Within SOGGA, EuMn2Sb2 (space group No. 164) (remark: not the ground state) is found to have a magnetic moment per atom of 2.51 μ_B/atom. PoSe2 (space group C2/m) was studied in r2SCAN+rVV10 (remark: doubtful), where its hole effective mass (harmonic mean over directions) equals 0.249 m_e. Within rVV10, HfSnS3Te (space group P3m1) (remark: without LO-TO splitting) is found to have a highest Γ-point phonon frequency of 301 cm^-1. Within PET-MAD-S 1.6 (machine-learned potential), MgZrNi2 (space group No. 225) (strained +2.25% in shear between [001] and [110]) is found to have a minimum optical phonon frequency ω_min at the Γ point (imaginary modes negative) of 88.91 cm^-1. Zr3SSe3Te2 (space group No. 156) was studied in DFT (LDA), where its E_f equals -1.25 eV atom⁻¹. Within DFT-PBEsol, Ti2InAlC (space group No. 123) is found to have an E_f of -0.38 eV atom⁻¹. Within hybrid DFT (HSE06), YAuZnIn (space group No. 216) (remark: doubtful: it includes the strain energy of another functional's geometry) is found to have an E_f of -0.59 eV atom⁻¹. Sc2NiAl (space group No. 123) was studied in vdW-DF2, where its volume equals 18.4 Å^3/atom. Ti2InGa (space group P4/mmm) was studied in MS1, where its DOS near EF (about ±0.2 eV) equals 0.617 states/eV per atom and its average Fermi velocity equals 3.776 10⁵ m/s. Ni2SnSb (space group No. 187) (+2.4% isotropic strain within the (0001) plane) was studied in LAK, where its volume equals 18.5 Å^3/atom. HfZrSnC (space group No. 186) was studied in MACE-MPA-0 (machine-learned potential), where its bulk elastic modulus equals 164 GPa. BaCaAg2As2 (space group No. 164) (+1% isotropic strain within the (11-20) plane) was studied in PET-MAD-S 1.6 (machine-learned potential), where its minimum optical phonon frequency ω_min at the Γ point (imaginary modes negative) equals 58.32 cm^-1. Within DFT (r2SCAN), ordered Ta0.5Nb0.5W (space group No. 71) is found to have a volume of 16.8 Å^3/atom. Hg3SSe2 (space group No. 119) was studied in DFT-PBEsol, where its bulk elastic modulus equals 54 GPa. Zr2PdSb3 (space group No. 115) was studied in r2SCAN+SOC, where its calculated bandgap energy equals 0.00 eV. Within r2SCAN+SOC, Ti4RhPd (space group P4/mmm) is found to have an E_f of -0.57 eV atom⁻¹. BaAu2Sn2 (space group No. 11) was studied in DFT-PBEsol, where its E_f equals -0.64 eV atom⁻¹. TiPtSe3Te (space group No. 156) was studied in rVV10, where its E_f equals -0.67 eV atom⁻¹. NbSi2 (space group Cmcm) was studied in rev-vdW-DF2, where its E_f equals -0.35 eV atom⁻¹. Measurements on NbSi2 (P6222) find a formation enthalpy of -138 kJ/mol (298 K). NbAg5 (space group No. 123) was studied in DFT (LDA), where its E_f equals 0.08 eV atom⁻¹. Within hybrid DFT (HSE06), Ir2Si (space group No. 139) (at the lattice parameters of Pt2Si) (remark: without LO-TO splitting) is found to have a highest Γ-point phonon frequency of 347 cm^-1. Within DFT (r2SCAN), Cd3MgSeTe3 (space group R3m) is found to have a volume of 33.1 Å^3/atom. Ga6AlSb7 (space group No. 119) was studied in DFT-PBEsol, where its Debye temperature (elastic) equals 259.6 K. Within PBEsol+SOC, CuGeF6 (space group No. 2) (-1.5% isotropic strain within the (001) plane) is found to have a maximum local spin moment of 0.743 μB and a max. abs. orbital moment on a single atom of 0.096 μB. ScAl4N5 (space group I4/m) was studied in DFT-PBEsol (remark: without LO-TO splitting), where its highest Γ-point phonon frequency equals 723 cm^-1. Within LDA (VWN), LiIrS2 (space group No. 164) is found to have a calculated bandgap energy of 0.99 eV. Within Stillinger-Weber (force field), Cd2HgSeTe2 (space group Cm) (+2.25% shear strain between [001] and [010]) is found to have a minimum optical phonon frequency ω_min at the Γ point (imaginary modes negative) of 55.89 cm^-1. Within hybrid DFT (HSE06), Ba5In (space group No. 123) (-1.2% isotropic strain within the (100) plane) is found to have a calculated bandgap energy of 0.00 eV. Within r2SCAN+rVV10, Sr3PbO4 (space group Amm2) is found to have an E_f of -2.59 eV atom⁻¹. Within r2SCAN+rVV10, CsRbAuSb (space group No. 11) is found to have a hole effective mass (harmonic mean over directions) of 1.346 m_e. In3BN2P2 (space group P-4m2) (+1.5% biaxial strain in the (001) plane) was studied in DFT (r2SCAN), where its cell length a equals 3.606 angstrom, its c equals 10.47 angstrom, its mass per unit volume equals 5.428 g/cm3, its average distance from each atom to its closest neighbor equals 2.146 angstrom, its min. B–1NN distance equals 2.089 angstrom and its longest B bond length in the first coordination shell equals 2.089 angstrom. Within v2-sregTM, Ba2RuZnO6 (space group No. 225) (+1% [111] uniaxial strain) (remark: not the ground state) is found to have a DOS near EF (about ±0.2 eV) of 0.503 states/eV per atom, a spin polarisation in the vicinity of the Fermi level of 99.73 % and a maximum local spin moment of 1.287 μB.